NaYAsBr [R3m], +1% biaxial strain in the (0001) plane by PET-OMAD-S (machine-learned potential) → E_strain 1.444 meV atom⁻¹, ⟨σ∥⟩ (tension positive) 0.846 GPa
B20 PtAl [P213] by RPBE (remark: doubtful) → density of states N(E) averaged over approximately EF ± 0.2 eV 0.177 states/eV per atom